Computed values

Q: What does r2SCAN on r2SCAN+rVV10 geometries give for a surface Mo atom (bonded to 10 Mo, and to 2 O of the adsorbate; 0.1 Å above the adsorbate-free surface's top heavy atom) beside reacted SO2 (split into 2 × O (on Mo) and S (on Mo)) on clean Mo(110) surface (surface coverage 0.89 nm⁻²) (remark: other products may be lower)?
A: The ground-state Bader charge of Mo is 0.63 e and the net Bader charge of the core-ionized molybdenum atom, core-hole charge included is 0.19 e.